MACE-MPA-0 (machine-learned potential) gives Pb substituting for Sc (next to 4 S and 2 Se) in a sheet of Sc4S3Se3 (1 in 8) a substitution energy of 3.51 eV. DFT-PBEsol predicts that the (100) surface of TlInBi2 (space group Pmma) (4.8 Å film) has a mean distance to the nearest neighbour of 3.229 Å, a distance between the film's outermost nuclei of 2.959 Å and a shortest distance between two atoms of 3.010 Å. r2SCAN+D3(BJ) predicts that TeSe<sub>2</sub> (space group #5) has a lattice constant c of 5.330 Å, a density of 5.476 g/cm³, a mean distance to the nearest neighbour of 2.483 Å, a mean distance from Se to its 2 nearest neighbours of 2.513 Å and a mean distance from Te to its 2 nearest neighbours of 2.605 Å. r2SCAN+rVV10 gives PbGeO<sub>2</sub> (space group #7) (remark: doubtful: it includes the strain energy of another functional's geometry) a formation energy of -1.38 eV/atom. DFT-r2SCAN predicts that a neutral Ta vacancy (next to 3 S and 3 Se) in Ta2Mo2SSe7 (space group P3m1) (36-atom cell) has a density of states within about 0.4 eV of the Fermi level of 0.268 states/eV per atom. PET-OMAD-S (machine-learned potential) predicts that the lanthanum yttrium selenide La<sub>3</sub>YSe<sub>4</sub> (space group #221) has a formation energy of -1.85 eV/atom. vdW-DF-C09 gives a freestanding sheet of TaSSe (space group #186) (N = 4 layers) a cleavage energy of 0.55 J/m2. DFT-PBEsol predicts that tin at the bismuth position (next to 3 Ag, 1 Cu and 10 Li) in Li<sub>4</sub>AgCuBi<sub>2</sub> intermetallic (space group #160) (12.5% Sn substitution) has a lattice constant a of 4.630 Å, a lattice constant c of 22.67 Å, a mean distance from the doped site to its 14 nearest neighbours of 2.962 Å and a change in volume per atom of -1.589 %. MEAM (force field) gives Fe<sub>3</sub>Ni<sub>2</sub> intermetallic (space group #71) (remark: doubtful: it relaxed to a cell whose proportions differ from the given one's by over 8%) a lowest optical phonon at the zone centre (negative if imaginary) of 122.0 cm⁻¹. DFT-PBE predicts that HfWC (space group P3m1) has a density of states within about 0.2 eV of the Fermi level of 0.326 states/eV per atom, a mean Fermi velocity of 2.206 10⁵ m/s, a shear modulus (Hill average) of 118.4 GPa, a Young's modulus (Hill average) of 304.6 GPa, an elastic constant C11 of 418.7 GPa and an elastic constant C12 of 152.0 GPa. HSE06@PBE gives B1 NaF (110) (11.3 Å thin film) an electron affinity of 1.07 eV. DFT (LDA) gives a neutral O interstitial in beta-Nb2N (space group P-31m) (27-atom cell) a density of states within about 0.4 eV of the Fermi level of 0.467 states/eV per atom. PBE+D4 predicts that a neutral Cl vacancy (site 1 of 3) in Na6Cl5Br (space group C2/m) (36-atom cell) has a net spin moment of the cell of 1 μB and a largest spin moment on one atom of 0.210 μB. DFT-r2SCAN gives the (10-11) surface of GeSb2Se2Te2 (space group R-3m) (10.6 Å film) an electron affinity of 4.39 eV. DFT-PBEsol predicts that the lithium gallium oxide LiGaO<sub>2</sub> (space group #92) has an electron effective mass of 0.40 m_e. DFT-PBEsol predicts that the (110) facet of TiRhCoAl intermetallic (space group #99) (4.2 Å thin film) has a mean distance to the nearest neighbour of 2.417 Å, a distance between the film's outermost nuclei of 2.351 Å and a shortest distance between two atoms of 2.342 Å.